{"formula": "corundum-type Ti2O3", "case": "cadmium on the titanium site, substitution level 1/16", "xc": "optB86b-vdW+U", "N(E) within ~0.4 eV of EF [states/eV per atom]": 0.344}
{"formula": "V5Ru6Zn", "sg": "Cmmm, orthorhombic", "xc": "SG4", "remark": "doubtful: it includes the strain energy of another functional's geometry", "formation energy from the elements [eV per atom]": -0.27}